Q: What does PET-OMAD-S+D3(BJ) (machine-learned potential) give for Ti₂Sn₃S₅Se₅ (space group P3m1) (ε_biax = +1.5% in the (0001) plane)?
A: The mean atomic volume is 21.2 Å³/atom.